| Formula | Space group | Functional | avg. NN distance at the Pb site (6 neighbors) [Å] |
|---|---|---|---|
| Sn3Pb4SeTe6 | C2/m | r²SCAN | 3.231 |
| Pb2GeS4 | P21/m | HSE | 3.100 |
| Pb2TeSe6 | C2/m | r2SCAN+rVV10 | 3.081 |
| Pb3Se2Te | P2/m | r²SCAN | 3.152 |